DFT results

Ga$_{7}$PAs$_{2}$Sb$_{4}$ [Cm], substitutional silicon on the arsenic site (site 2 of 2), site fraction 1/6; DFT (PBEsol); substitutional energy 1.0 eV
Y$_{2}$CoAl [P4/mmm], substitutional zinc on the aluminum site, site fraction 1/8; MACE-MPA-0 (machine-learned potential); substitutional energy 0.1 eV
ScTe [P6$_{3}$/mmc], substitutional lead on the scandium site, site fraction 1/16; DFT (PBEsol); substitutional energy 2.7 eV
ordered Mg$_{0.5}$Cd$_{0.25}$Hg$_{0.25}$Te [I-4], substitutional phosphorus on the tellurium site, site fraction 1/16; DFT (PBEsol); substitutional energy 1.6 eV
FeNiGa$_{2}$ [P4/mmm], substitutional zinc on the iron site, site fraction 1/8; r2SCAN+rVV10 (remark: doubtful: the cells may be in different spin or electronic states, so their differences needn't come from the stated change); substitutional energy -0.8 eV
BaSb2B2O7 [R32], Hf substituting for Sb, 1 in 8; vdW-DF-cx (remark: doubtful: it includes the strain energy of another functional's geometry); substitutional energy -3.8 eV
Hf$_{5}$Co$_{2}$Pt [Fmmm], substitutional copper on the cobalt site, site fraction 1/8; r2SCAN+rVV10 (remark: doubtful: it includes the strain energy of another functional's geometry); substitutional energy 0.4 eV
ordered In$_{0.25}$Ga$_{0.75}$As$_{0.75}$Sb$_{0.25}$ [P3m1], substitutional silicon on the gallium site (next to 1 As and 3 Sb), site fraction 1/12; DFT (PBEsol) (remark: doubtful); substitutional energy 0.9 eV
Mg2Cd2S3Se [P3m1], In substituting for Cd (next to 1 S and 3 Se), 1 in 8; r2SCAN+D3(BJ); substitutional energy 1.2 eV
ScCu$_{5}$ [P6/mmm], substitutional silver on the copper site (6-fold site), site fraction 1/30; DFT-LDA (remark: doubtful: it includes the strain energy of another functional's geometry); substitutional energy 0.4 eV
LiMnO$_{2}$ [Fddd], substitutional silver on the lithium site, site fraction 1/8; optPBE-vdW (remark: doubtful: it includes the strain energy of another functional's geometry); substitutional energy 4.8 eV
ScVAu4 [P4/mmm], Ni substituting for Au (next to 5 Au, 4 Sc and 1 V), 1 in 16; r2SCAN+rVV10 (remark: doubtful: it includes the strain energy of another functional's geometry); substitutional energy 0.7 eV
CdO [Fm-3m], Br substituting for O, 1 in 16; MS-PBEl (remark: doubtful: it includes the strain energy of another functional's geometry); substitutional energy 2.7 eV
Sn$_{7}$Ge$_{2}$Si$_{5}$ [R3m], substitutional aluminum on the germanium site (next to 1 Si and 3 Sn), site fraction 1/6; PET-OMat-S (machine-learned potential); substitutional energy 0.3 eV
tetradymite-type Sb$_{2}$SeTe$_{2}$, substitutional bismuth on the antimony site, site fraction 1/14; r2SCAN+rVV10; substitutional energy -0.4 eV
V$_{5}$S$_{8}$ [C2/m], substitutional gold on the vanadium site (site 1 of 3), site fraction 1/10; r2SCAN meta-GGA (remark: doubtful); substitutional energy 3.8 eV